DFT results

Calculations on a 3-layer stack of WS2 in AbA BcB CbC stacking (sites lettered from the bottom, anions in capitals) with HSE06 on r²SCAN+rVV10 geometries (remark: not checked against measurements) yield a mean electrostatic potential at layer 2's atoms minus layer 1's (from the bottom) of -42.7 mV and a mean electrostatic potential at layer 3's atoms minus layer 2's (from the bottom) of -6.2 mV.

Calculations on a 5-layer stack of WSe2 in AbA BcB CbC BaB AbA stacking (stacking sequence read from the bottom up, capital letters denote anions) with rev-vdW-DF2 (remark: not checked against measurements) yield a mean electrostatic potential at layer 2's atoms minus layer 1's (from the bottom) of -41.9 mV, a mean electrostatic potential at layer 3's atoms minus layer 2's (from the bottom) of -1.5 mV, a mean electrostatic potential at layer 4's atoms minus layer 3's (from the bottom) of -51.8 mV and a mean electrostatic potential at layer 5's atoms minus layer 4's (from the bottom) of -10.8 mV.

Calculations on the AbA BaB AcA CaC stacking configuration of 4-layer MoS$_2$ (stacking sequence read from the bottom up, capital letters denote anions) with rev-vdW-DF2 with spin-orbit coupling (remark: not checked against measurements) yield a mean electrostatic potential at layer 2's atoms minus layer 1's (from the bottom) of 9.0 mV, a mean electrostatic potential at layer 3's atoms minus layer 2's (from the bottom) of -61.7 mV and a mean electrostatic potential at layer 4's atoms minus layer 3's (from the bottom) of -10.2 mV.

With optB86b-vdW, we obtain for a 5-layer stack of BN in Ab Bc Cb Ac Ca stacking (stacking sequence read from the bottom up, capital letters denote anions) (remark: not checked against measurements) a mean electrostatic potential at layer 2's atoms minus layer 1's (from the bottom) of 161.0 mV, a mean electrostatic potential at layer 3's atoms minus layer 2's (from the bottom) of 1.1 mV, a mean electrostatic potential at layer 4's atoms minus layer 3's (from the bottom) of -141.7 mV and a mean electrostatic potential at layer 5's atoms minus layer 4's (from the bottom) of -25.9 mV.

With HSE06 on r²SCAN+rVV10 geometries, we obtain for a stack of α-In2Se3 (fourfold side down), α-In2Se3 (fourfold side up) and α-In2Se3 (fourfold side down) (bottom to top) in AbBcA CaBbC AbBcA stacking (stacking sequence read from the bottom up, capital letters denote anions) (remark: not checked against measurements) a mean electrostatic potential at layer 2's atoms minus layer 1's (from the bottom) of 6.8 mV and a mean electrostatic potential at layer 3's atoms minus layer 2's (from the bottom) of -9.3 mV.

With LDA, we obtain for a 4-layer stack of InSe in AbbA BccB CaaC AbbA stacking (sites lettered from the bottom, anions in capitals) (remark: not checked against measurements) a mean electrostatic potential at layer 2's atoms minus layer 1's (from the bottom) of 7.5 mV, a mean electrostatic potential at layer 3's atoms minus layer 2's (from the bottom) of -10.7 mV and a mean electrostatic potential at layer 4's atoms minus layer 3's (from the bottom) of -33.1 mV.

Calculations on a 4-layer stack of H-MoTe2 in AbA BcB CaC BcB stacking (stacking sequence read from the bottom up, capital letters denote anions) with rev-vdW-DF2 with spin-orbit coupling (remark: not checked against measurements) yield a mean electrostatic potential at layer 2's atoms minus layer 1's (from the bottom) of -49.5 mV, a mean electrostatic potential at layer 3's atoms minus layer 2's (from the bottom) of -55.0 mV and a mean electrostatic potential at layer 4's atoms minus layer 3's (from the bottom) of 45.0 mV.

With rev-vdW-DF2, we obtain for AbA CaC AbA CaC AbA-stacked 5-layer MoSe$_2$ (stacking sequence read from the bottom up, capital letters denote anions) (remark: not checked against measurements) a mean electrostatic potential at layer 2's atoms minus layer 1's (from the bottom) of 61.4 mV, a mean electrostatic potential at layer 3's atoms minus layer 2's (from the bottom) of -49.9 mV, a mean electrostatic potential at layer 4's atoms minus layer 3's (from the bottom) of 49.9 mV and a mean electrostatic potential at layer 5's atoms minus layer 4's (from the bottom) of -61.4 mV.